Task: estimate the rev-vdW-DF2 result for cleavage of AlH(CH₃)₂* into Al(CH₃)₂* + H* on an Al₃Ti(110) slab terminated by Al and pre-covered by 3.6 N(CH₃)₂ per nm² (1.4 nm² of surface per periodic cell) (remark: this method missed its lab check on clean surfaces' barriers; the layer rearranges into a higher form than its reference, and a lower one may exist; only an estimate, as no saddle converged; it binds differently on the clean surface).
Answer: change in apparent activation energy relative to the clean surface, both measured from the gas phase -0.04 eV

Q: What does DFT (r2SCAN) give for a Zn atom (bonded to 3 O; to 4 O without the defect; 2.57 Å from the defect) at an O vacancy with one H 2.8 Å away (charge -1; as H on metal; the missing O was bonded to 2 Ga and 1 Zn; the metals nearest to the vacant site are Ga at 1.5 Å, Ga at 1.5 Å, Zn at 2.6 Å, Ga at 3.5 Å and Zn at 3.5 Å) in amorphous Ga-Zn oxide (Ga:Zn = 2:1) (remark: not checked against measurements; a learned potential made the glass; metals trap two of the electrons; without the cell's charged background, about 0.2 eV higher per unit of positive charge; with the core hole its sign may differ)?
A: The initial-state contribution to the Zn 1s binding energy shift from the average over Zn atoms in the defect-free film is 0.30 eV and the defect-induced initial-state shift in the Zn 1s binding energy of the same atom is 0.93 eV.

Task: estimate the DD-r²SCAN result for a complex of beryllium replacing gallium and chlorine replacing oxygen in β-Ga₂O₃ (C2/m, no. 12) (most stable geometry for each charge state) (remark: the spin is unsure; not checked against measurements).
Answer: P_min (q = +2, EF at VBM), lowest principal value of the elastic dipole tensor Pij (P > 0 for expansion) -5.9 eV, intermediate principal value of the elastic dipole tensor (positive = expansive) for charge state +2, Fermi level at the VBM 4.7 eV and most positive principal value of the elastic dipole tensor for charge state +2, Fermi level pinned at the VBM (positive for an expansive defect) 17.0 eV

Q: What does ωB97X-D3(BJ) give for the transition state of the gas-phase reaction Ru(dmpd)2 + SiH(NH2)3 → RuH(dmpd) + Si(NH2)3(CH(C(CH2)(CH3))2) (singlet path; second reactant: a molecular model of a hydride on nitride; surface modeled: silicon nitride; dmpd: 2,4-dimethylpentadienyl) (remark: another of the model's groups binds in the highest saddle, which may lie too low)?
A: The bond-forming Si···C distance is 2.58 Å and the Mayer's bond order for the nascent silicon-carbon bond is 0.26.

Task: estimate the PBEsol on rescaled r²SCAN geometries result for the V_Ta–He complex in trigonal Ta₂N (P3̄1m, no. 162) (3-fold N-coordinated He, E_f(V_Ta) included, relative to He(g) and removed Ta in its elemental phase) (remark: not checked against measurements).
Answer: energy of solution ΔE_sol (ZPE not included) 3.71 eV and energy of solution corrected for zero-point vibrations using r2SCAN frequencies 3.80 eV

Task: estimate the DFT (PBEsol) result for Pt-site W impurity at the 60° dislocation (b = 1/2⟨110⟩) in cubic Pt (Fm3̄m, no. 225) (b = 1/2⟨110⟩, line direction ⟨110⟩, slip plane (111), defect spacing of 8.3 Å along the line).
Answer: W nearest-neighbour distance in bulk 2.73 Å and Lowdin charge of W, bulk 0.25 e

Task: estimate the LDA on r²SCAN+rVV10 geometries result for a shorted capacitor of polar (Pca21) Hf0.5Zr0.5O2 (111) between Rh(111) electrodes (6 cation planes thick, ordered alloy, fcc Rh strained to fit the film, abrupt single-domain model, polarization counted from cubic fluorite, with 1 O added for each outermost cation at its top interface) (remark: not checked against measurements).
Answer: Δ[(φn,top + φn,bottom)/2] between polarization states (up − down) 0.08 eV and energy difference between polarization states (up minus down) -0.47 J/m²

Task: estimate the RPBE result for interstitial B at the coincidence interface of Al-terminated θ-CuAl2(001) with Ta-terminated WC-type TaN(0001) (one solute atom per 1.08 nm², matched at 3:15 surface cells, rotated by 15°, TaN strained by 0.1% and -3.7%) (remark: the same calculation in r2SCAN missed its lab check; an idealized interface, with no sites tried inside the TaN; the fracture surfaces are metastable; may depend strongly on the coverage; the conductor would break within itself first).
Answer: Rice-Wang change in cleavage work per impurity atom (negative when embrittling), impurity left on the TaN side of the cleaved interface -0.34 eV